Computed values

We ran r²SCAN+rVV10 on MgSnAsP (space group I2_12_12_1) and found that its theoretical density is 3.97 g cm⁻³, its energy relative to the most stable decomposition products is 3 meV atom⁻¹ and its cohesive energy (E_coh) is 3.37 eV per atom.

When zinc molybdenum oxide (ZnMo2O4) (space group Fd-3m) is calculated with r²SCAN+U, the K0 is 170 GPa.

We ran the tool for HSE06 with many-body dispersion on In3Te4 (space group R-3m) (scheme: MBD-FI, parts: layers) and found that its E_exf (HSE06, no dispersion) is -1.9 meV/Å².

We ran r²SCAN on the (112) surface of Ta-Nb-Pd compound TaNb2Pd (space group Cmmm) and found that its electron work function is 4.5 eV.

When neutral Vac_Fe in ferropseudobrookite (ferrous dititanate) is calculated with r²SCAN+U, the net moment change per monovacancy (ΔM_vac) is 4 Bohr magnetons.

When zinc-blende cadmium(II) sulfide is calculated with r²SCAN, the theoretical density is 4.72 g cm⁻³, the energy relative to the most stable decomposition products is -414 meV atom⁻¹ and the cohesive energy (E_coh) is 2.82 eV per atom. In experiments on it, the density is 4.82 g/cm³ (cubic). In experiments on CdS (P63mc), the cohesive energy is 538 kJ/mol (heats of formation).

We ran r²SCAN with the RPA's correction on neutral Vac_Zn in zinc molybdenum nitride (Zn3MoN4) (space group Pmn2_1) and found that its zinc vacancy energy E_vac with the random-phase approximation (RPA) correction is 5.33 eV.

When H-type La2Si2O7 (space group P-1) is calculated with r²SCAN+U ΔSCF, scaled to measurement, the estimated position of the lowest-energy 4f–5d absorption of trivalent cerium is 3.74 eV.

We ran r²SCAN on the Ti-Cu-Ag compound TiCu3Ag (space group Pnma) (without spin polarization) and found that its E_form is 0.0 eV per atom.

When Fe_i in lead disulfide (PbS2) (space group I4/mcm) is calculated with the study of a defect (r²SCAN, against HSE06's band edges), the defect formation energy at mid-gap under the most favorable growth conditions is 2.37 eV.

We ran r²SCAN+U on strontium manganese titanium oxide (Sr2MnTiO5) (space group Ima2) and found that its theoretical density is 4.82 g cm⁻³ and its energy relative to the most stable decomposition products is 42 meV atom⁻¹.

We ran r²SCAN+rVV10 on cubic Laves phase ScAl2 and found that its shear modulus of elasticity is 81 GPa and its elastic modulus is 190 GPa.